We ran G0W0 from r2SCAN on InPCl8 (I-4) (gap: G0W0) and found that its calculated G0W0 direct quasiparticle gap is 6.59 eV.
When MoO3 (R3c) (gap: G0W0) is calculated with G0W0 from r2SCAN, the calculated G0W0 direct quasiparticle gap is 4.18 eV.
When SrO2 (I4/mmm) (gap: G0W0) is calculated with G0W0 from r2SCAN, the calculated G0W0 direct quasiparticle gap is 5.91 eV.
When Ti(TeO3)2 (P21/c) (gap: G0W0) is calculated with G0W0 from r2SCAN, the calculated G0W0 direct quasiparticle gap is 5.25 eV.
We ran G0W0 from r2SCAN on yttrium chloride (R-3c) (gap: G0W0) and found that its calculated G0W0 direct quasiparticle gap is 7.82 eV.
When SiB2C4SOClF27 (P1) (gap: G0W0) is calculated with G0W0 from r2SCAN, the calculated G0W0 direct quasiparticle gap is 9.42 eV.
We ran G0W0 from r2SCAN on GaAl(H2S)BrCl5·H2O (P21) and found that its calculated G0W0 direct quasiparticle gap is 7.25 eV.
When BaTeF6 (P212121) (gap: G0W0) is calculated with G0W0 from r2SCAN, the calculated G0W0 direct quasiparticle gap is 7.95 eV.
When Ba4YBi2TaO12 (R3) is calculated with G0W0 from r2SCAN, the calculated G0W0 direct quasiparticle gap is 2.83 eV.
We ran G0W0 from r2SCAN on Ca3Zr2O7 (Cmcm) and found that its calculated G0W0 direct quasiparticle gap is 5.77 eV.
We ran G0W0 from r2SCAN on SrZnO2 (Pnma) and found that its calculated G0W0 direct quasiparticle gap is 4.46 eV.
We ran G0W0 from r2SCAN on CsKI2 (P4/mmm) (gap: G0W0) and found that its calculated G0W0 direct quasiparticle gap is 6.29 eV.
We ran G0W0 from r2SCAN on BaSrO2 (Fd-3m) (gap: G0W0) and found that its calculated G0W0 direct quasiparticle gap is 4.47 eV.
We ran G0W0 from r2SCAN on HgBe3F6 (R3m) (gap: G0W0) and found that its calculated G0W0 direct quasiparticle gap is 6.86 eV.
We ran G0W0 from r2SCAN on SrTe3O8 (P42/m) (gap: G0W0) and found that its calculated G0W0 direct quasiparticle gap is 4.40 eV.
We ran G0W0 from r2SCAN on KMoF7 (R3) (gap: G0W0) and found that its calculated G0W0 direct quasiparticle gap is 7.09 eV.